Crystal & Case & Method & Remark & ¹⁷O quadrupolar coupling constant C_Q [MHz] \\
\hline
low-density amorphous InGaZnO4 (5.24 g/cm³) & O atom (bonded to 1 Ga and 2 Zn; 2.76 Å from the defect) at an O vacancy (charge +2; the missing O was bonded to 1 In and 3 Zn; nearest metals In at 2.2 Å, Zn at 2.3 Å, Zn at 2.4 Å, Zn at 2.5 Å and Ga at 3.6 Å) & HSE06 on r²SCAN geometries & such values missed their lab check; a learned potential made the glass; includes a lasting rearrangement of the glass & 6.16 \\